* cubic InP (F-43m, cubic), pair made of Si incorporated on the In sublattice and a missing P atom, charge +1, spin 1/2, about Cs symmetry, nucleus: P with 1 Si at 2.28 Å and 3 In at 2.61 to 2.62 Å, 2.28 Å from the atom with the most spin, mean of 3 alike: DD-PBE0 on HSE06 geometries (remark: the isotropic part lacks core polarization) isotropic hfcc a(³¹P) 65.7 MHz, b(³¹P) (A∥ = a + 2b) 18.2 MHz
* zincblende GaP, pair made of N incorporated on the P sublattice and a missing Ga atom, charge -1, spin 1, about C3v symmetry, nucleus: P with 4 Ga at 2.36 to 2.37 Å, 3.92 Å from the atom with the most spin, mean of 3 alike: HSE06 (remark: the isotropic part lacks core polarization) isotropic hfcc a(³¹P) 10.9 MHz, b(³¹P) (A∥ = a + 2b) 6.14 MHz